{"compound": "a-Ga₈Se₉₂ (at.%)", "method": "r2SCAN with HSE06's shift", "remark": "a learned potential made the glass", "optical constant n at 1550 nm": 2.673}